{"compound": "an O vacancy with added N near the interface of amorphous Al2O3 on amorphous In3GaZn2O8", "system": "0.4 Å into the amorphous Al2O3 from interface 1", "method": "DFT-HSE06", "remark": "one site in one model; shallow levels aren't counted", "stable charge with the Fermi level at the VBM of amorphous In3GaZn2O8 [e]": 2, "stable charge with the Fermi level at the CBM of amorphous In3GaZn2O8 [e]": -1}